Within r²SCAN, In3GaAl2P6 (Cm) is found to have an E_f of -0.51 eV atom⁻¹.
A substitutional Hf impurity at the Nb site (16-fold site) in Be3Nb (R-3m) (on 1 of 12 sublattice sites) was studied in r²SCAN (remark: doubtful: the average over energy may be far from the value at the Fermi level itself, and can even change the other way), where its average DOS within approximately ±0.4 eV of the Fermi level equals 0.302 states/eV per atom.
The (110) surface of MgRuNiGa (F-43m) (8.4 Å film) was studied in MACE-MPA-0 (machine-learned potential), where its specific surface energy equals 1.40 J m-2.
Within HSE, a (110) slab of PdIrTe3 (Cmc21) (8.0 Å slab) (remark: doubtful: it includes the strain energy of another functional's geometry) is found to have a specific surface energy of 0.65 J m-2.